Co on Si's site near the interface of pseudomorphic Si0.75Ge0.25 on Si(001), 2.1 Å from the interface 1 plane, in Si0.75Ge0.25, coordinated to 4 Si; TASK (remark: one site in one model; shallow levels aren't counted); lowest-energy charge state with the Fermi level at the Si0.75Ge0.25 valence band edge 0.00 e; thermodynamically stable charge state at EF = E_CBM in Si0.75Ge0.25 -2 e